* HgGaBr4 (mercury gallium bromide) (P-1, No. 2): DFT (LDA) computed direct gap E_g,dir 2.415 eV
* intermetallic Ni2CuAl (Pmmm, No. 47): DFT-r2SCAN density of states within about 0.2 eV of the Fermi energy 0.340 states/eV per atom, Fermi-surface average of v_F 5.488 10⁵ m/s, VRH shear modulus G 68.77 GPa, Young's modulus E in the Hill approximation 183.5 GPa, Voigt-Reuss-Hill Poisson ratio ν_VRH 0.334, polycrystalline longitudinal sound velocity 6.008 km/s
* V2Nb2CN3 (P4mm, No. 99): WC density of states within about 0.2 eV of the Fermi energy 0.722 states/eV per atom
* intermetallic LaHfRh2 (P4/mmm, No. 123): HISS bulk modulus K 134 GPa
* intermetallic PdNi2Al (P4/mmm, No. 123), at 2.5 GPa: DFT (LDA) net magnetic moment μ 0.1 μB per atom
* AgBaOH (P4/nmm): SevenNet-l3i5 (machine-learned potential) (remark: doubtful: it relaxed to a cell whose proportions differ from the given one's by over 8%) enthalpy of formation -1.0 eV/atom
* Sc2HfAlC (scandium hafnium aluminum carbide) (P4/mmm, No. 123): r2SCAN+SOC volume 18 Å^3/atom
* Nb6As5P (P-62m, No. 189): SCAN volume 17 Å^3/atom
* ZnAl2SeTe3 (P1, No. 1): DFT-HSE06 computed bandgap energy 2.4 eV
* In2AlN3 (indium aluminum nitride) (P-3m1, No. 164), -2.4% biaxial strain in the (0001) plane: CHGNet 0.3.0 (machine-learned potential) energy relative to the unstrained structure 11.79 meV/atom, average of the two in-plane principal stresses (tension taken as positive) -7.562 GPa
* Ga6PAs4Sb (P3m1, No. 156): PET-OMat-S (machine-learned potential) lowest zone-center optical phonon frequency (negative if imaginary) 28.94 cm^-1
* intermetallic Ti4WCo3 (P4/mmm, No. 123): DFT-HSE06 density of states within about 0.2 eV of the Fermi energy 0.589 states/eV per atom